| Compound | Symmetry | System | Theory | Result |
|---|---|---|---|---|
| Au₂POF₅ | Imm2, no. 44 | on the lattice of Ag2POF5 | PBEsol | average nearest-neighbour interatomic distance 1.740 Å |
| TiMo5Sb2 | P-4m2 | on the lattice of TiV5Sb2 | r2SCAN | average nearest-neighbour interatomic distance 2.545 Å; average distance from the Mo site to its 14 nearest neighbors 2.879 Å |